formula	symmetry	method	result
Pb₂ZnO₂I₂	C2/m, #12	r2SCAN+rVV10	directionally averaged hole effective mass (harmonic mean) 0.884 mₑ
Al₅As₄Sb	R3m, #160	optB86b-vdW	effective mass of electrons 0.33 mₑ
SiSSe	C2/m	HSE06+D3	computed minimum direct energy gap 3.834 eV
CoGeSi	F-43m	r2SCAN	λe-ph 0.500; conduction-electron mean free path at room temperature 7.363 nm